Q: What does ωB97X-D3(BJ) give for the gas-phase transition state for the protolysis RuOF₄ + (CH₃)₂NNH₂ → RuO(CH₃N(CH₃)NH)F₃ + HF (via the spin-singlet route)?
A: The Ru-F distance (breaking bond) is 2.18 Å, the Ru-F Mayer bond order (breaking bond) is 0.43, the H-N distance (breaking bond) is 1.23 Å, the H-N Mayer bond order (breaking bond) is 0.50, the Ru-N distance (forming bond) is 2.08 Å and the Ru-N Mayer bond order (forming bond) is 0.87.